Q: What does r²SCAN-L give for La6Rh4Pd [I-42m]?
A: The density of states within about 0.4 eV of the Fermi level is 0.658 states/eV per atom.

Q: What does r²SCAN+rVV10 give for Cd substituting for Au in RhNiAuIn [F-43m] (1 in 8)?
A: The density of states within about 0.4 eV of the Fermi level is 0.518 states/eV per atom.

Task: estimate the DFT (PBEsol) result for Si_{Bi} in Sc6MnBi2 [P-62m] (16.7% Si-doped).
Answer: density of states within about 0.4 eV of the Fermi level 0.813 states/eV per atom

Q: What does SCAN give for Se [Pm-3m]?
A: The density of states within about 0.4 eV of the Fermi level is 0.504 states/eV per atom.